compound & space group & system & theory & largest spin moment on one atom [μB] \\
\hline
CuF4Na2 & P2_1/c, No. 14 & (010) surface plane, 9.2 Å film & r²SCAN & 0.758 \\